We ran HSE06 + SOC on In0.9375Ga0.0625As/AlSb on InAs(110) and found that its electron barrier from the first layer into the second is 1.354 eV, its hole barrier from the first layer into the second is -0.253 eV, its calculated first layer's gap is 0.260 eV and its calculated second layer's gap is 1.362 eV.